Computed values

Formula & Space group & Theory & Result \\
\hline
NiMn2WO6 & R3 & r2SCAN+U & density 6.67 g cm⁻³ \\
BaCrRuH6 & P4_2/mmc & r2SCAN meta-GGA & density 4.04 g cm⁻³; cohesive energy 3.15 eV/atom \\